DFT results

ordered In<sub>0.5</sub>Al<sub>0.5</sub>Sb(11-20) in R3m, 9.0 Å film; MACE-MPA-0 (machine-learned potential); surface formation energy 0.4 J m⁻²
Cr2 Sb1 Te1(11-20) in P-6m2, 6.0 Å film; MACE-MPA-0 (machine-learned potential); surface formation energy 0.7 J m⁻²